1. monoclinic ZrO₂, complex of O-site Cl and O-site C (Cl_O–C_O), charge -2, spin 1/2, on the O site with 4 Zr at a mean 2.21 Å and the O site with 3 Zr at a mean 2.09 Å, about C1 symmetry, nucleus: Zr with 6 O at 2.11 to 2.28 Å and 1 Cl at 2.41 Å, with the most spin: PBEsol on HSE06 geometries spin-up minus spin-down electron count in the atom's Voronoi cell 0.296 electrons